Simulation summary

| Compound | Symmetry | Case | Theory | Result |
|---|---|---|---|---|
| tetragonal Zn3PtBa | I4mm | neutral zinc-site vacancy (V_Zn) (5-fold site), supercell of 25 atoms | r2SCAN+SOC | density of states within about 0.4 eV of the Fermi level 0.461 states/eV per atom |
| In5S8 | I-4m2 | neutral S vacancy (3-fold site), 26-atom cell | r2SCAN+D3(BJ)-ATM+SOC | density of states within about 0.4 eV of the Fermi level 0.022 states/eV per atom |
| triclinic HgCd5Te6 | P1 | neutral mercury-on-tellurium antisite defect (Hg_Te) (site 1 of 6), supercell of 24 atoms | TASK | calculated widest gap near the Fermi level 0.962 eV; calculated gap between filled and empty levels 0.323 eV |
| Mg2HfPd9 | P4/mmm | Zn substituting for Mg, 1 in 4 | r2SCAN+SOC | density of states within about 0.4 eV of the Fermi level 0.737 states/eV per atom |
| orthorhombic Ni3Fe2Mn(010) surface | Amm2 | 6.9 Å thin film | hybrid DFT (HSE06) | density of states within about 0.2 eV of the Fermi level 0.208 states/eV per atom; spin polarisation near the Fermi level 10.94 %; largest spin moment on one atom 4.161 μB |
| Na2Li2ZrS2O2 | C2/m | - | MACE-MPA-0+D3(BJ) (machine-learned potential) | bulk modulus 60 GPa |
| tetragonal AlZn3Pd4Sr2 | P-4m2 | - | r2SCAN+SOC | density of states within about 0.4 eV of the Fermi level 0.392 states/eV per atom |
| orthorhombic ordered Rh4Ni3Sn0.5Ge0.5 | Cmmm | - | MACE-MPA-0 (machine-learned potential) | volume 13.3 Å³/atom |
| tetragonal CdSe(001) surface | P42/mnm | 4.3 Å thin film | PET-MAD-S 1.6 (machine-learned potential) | surface energy 0.36 J/m2 |
| cubic Ir3Fe | Pm-3m | antimony on the iron site (Sb_Fe), on 1 of 8 sublattice sites | DFT (r2SCAN) | density of states within about 0.4 eV of the Fermi level 0.858 states/eV per atom; spin polarisation near the Fermi level 21.62 %; net spin moment of the cell 26.03 μB; largest spin moment on one atom 3.299 μB |
| MgYAu4Zn2 | R-3m | Sc substituting for Y, 1 in 4 | hybrid DFT (HSE06) | substitution energy 0.35 eV |
| Pt2AgGa2 | P4/mbm | (100) surface, 7.4 Å film | DFT (PBEsol) | work function 4.97 eV |